First-principles data

* a-In–Ga–Zn–O with cation ratio In:Ga:Zn = 2:1:3, Zn atom (neighbours O at 1.92, 1.99 and 2.00 Å; nearest metal Zn at 2.80 Å; 3.41 Å from the defect) at an O vacancy (charge +2; the missing O was bonded to 2 In, 1 Ga and 1 Zn; nearest metals In at 2.2 Å, Ga at 2.3 Å, In at 2.3 Å, Zn at 2.9 Å and Zn at 3.4 Å): LAK on r2SCAN geometries (remark: such values missed their lab check; a learned potential made the glass; includes a lasting rearrangement of the glass) ⁶⁷Zn C_Q 34.3 MHz, asymmetry parameter η of the electric field gradient tensor 0.25
* H2S adsorbed on single-layer WSe2 without a substrate, associative (non-dissociative) adsorption at 0.66 nm⁻²: RPBE-D3//r2SCAN+rVV10 (remark: not checked against measurements) adsorption energy E_ads (negative = exothermic) -0.20 eV
* initially clean amorphous InGaZnO4 after adsorption of 12.0 HF/nm², surface area of 1.16 nm² per cell: r2SCAN+rVV10 (remark: a rebuilt layer, which a real surface needn't reach; from a provisional projection; one patch of a glass that a learned potential made) average Zn-O back-bond ICOHP before surface modification (bonds that stay intact, surface Zn that receives 2 added F) -2.16 eV, mean ICOHP of remaining zinc–oxygen back bonds after the modification at surface Zn attached to 2 added F -1.46 eV
* α-quartz germanium dioxide (P3_121, No. 152), pair made of an O vacancy defect and H at an interstitial site (Vac(O)–H(i)), charge +1, atom: Ge with 3 O at 1.74 to 1.95 Å and 1 Ge at 2.50 Å, 1.3 Å from the defect: PBEsol ΔSCF on r2SCAN geometries (remark: such values missed their lab check) Ge 2p binding energy shift with respect to the pristine bulk 0.82 eV
* surface reaction Al(CH3)3Cl(ads) + Rh(PF3)2(ads) → Rh(CH3)(PF3)2(ads) + Al(CH3)2Cl(ads) on Rh(111): harmonic transition-state theory on rev-vdW-DF2 (remark: this method missed its lab check on barriers; a pose with a barely broken bond is lower; a lower path, on which other bonds change too, may exist; only an estimate, as no saddle converged) log10 of the forward rate constant in s⁻¹ at 200 °C, per site at unit coverages 7.7, log10 of the forward rate constant in s⁻¹ at 300 °C, per site at unit coverages 8.4, log10 of the forward rate constant in s⁻¹ at 400 °C, per site at unit coverages 8.8
* Hf(HN(CH3)2)(N(CH3)2)N adsorbed on Hf/N-terminated HfN(100): r2SCAN+rVV10//rev-vdW-DF2 (remark: the same calculation in rev-vdW-DF2 missed its lab check; the program warned about an electronic state) formation energy relative to Hf(s), CH4(g), NH3(g) and H2(g) 0.82 eV
* amorphous ternary oxide containing indium and gallium in a mole ratio of 1 to 1, O atom (bonded to 2 In and 1 Ga; 2.85 Å from the defect) at an O vacancy (charge +2; the missing O was bonded to 2 In and 1 Ga; nearest metals In at 2.2 Å, In at 2.4 Å, Ga at 2.8 Å, Ga at 3.1 Å and Ga at 3.4 Å): LAK on r2SCAN geometries (remark: such values missed their lab check; a learned potential made the glass; includes a lasting rearrangement of the glass) oxygen-17 quadrupolar coupling C_Q 3.79 MHz
* amorphous WO3 with an OH density of 4.1 nm⁻², as a model of native W oxide, reaction O-H* + MoO2Br2 → O-MoOBr2(OH)*, A = 1.46 nm² per cell: rev-vdW-DF2//r2SCAN+rVV10 (remark: r2SCAN+rVV10 missed its lab check on barriers; a lower path may exist; one patch of a glass that a learned potential made) barrier height measured from the adsorbed state 0.58 eV, ΔE‡ relative to the separated reactants -0.01 eV